Be3ZnSe4 (space group P-43m, no. 215), pressure: 10 GPa / HSE / volume 16.6 Å³ per atom
ordered Ag2AuTa0.5Nb0.5Se1.5S2.5 (space group Pm, no. 6) / r²SCAN / mean electronic relative permittivity 5.386 / long-wavelength refractive index (mean over directions) 2.321
ordered Mg0.5Hg0.5Te (space group P3m1, no. 156), pressure: 1 GPa / GGA-PBEsol / volume 33.2 Å³ per atom
ordered Mg0.25Cd0.75S (space group C2/m, no. 12), keeping the MgCd3Se4 lattice / r²SCAN (remark: without LO-TO splitting) / top optical phonon 251 cm⁻¹
Pt2Ni2CuRu3 (space group Fmmm), -2% biaxial strain in the (001) plane / HSE / calculated band gap 0.00 eV
YIrP (space group P-62m, no. 189) / r2SCAN+SOC / volume 17.0 Å³ per atom
Sc2ZnO4 (space group R3m, no. 160), pressure: 8 GPa / PET-OMat-S (machine-learned potential) / mean lattice thermal conductivity at 300 K 7.224 W/(m K) / lattice thermal conductivity across the c axis at 300 K 8.708 W/(m K) / lattice thermal conductivity along the c axis at 300 K 4.256 W/(m K) / mean lattice thermal conductivity at 300 K with a single isotope of each element 7.330 W/(m K)
Na2YBiTe3Se (space group Pm), -1% biaxial strain in the (010) plane / r²SCAN / lattice constant a 7.572 Å / lattice constant b 4.389 Å / lattice constant c 7.758 Å / density 5.482 g/cm³ / mean distance to the nearest neighbour 3.019 Å / shortest distance from Bi to its first shell of neighbours 3.028 Å
ordered Ga0.8Al0.2P0.8As0.2 (space group I-4m2, no. 119) / GGA-PBEsol / bulk modulus 82 GPa
Sn2PtS4Se2 (space group P3m1) / HSE06+D3(BJ) / calculated band gap 0.84 eV
Zr3Ag2PdAl3 (space group P-62m, no. 189) / r²SCAN / calculated band gap 0.00 eV
Ti2HfMo2 (space group R-3m) / MACE-MPA-0 (machine-learned potential) (remark: without LO-TO splitting) / top optical phonon 230 cm⁻¹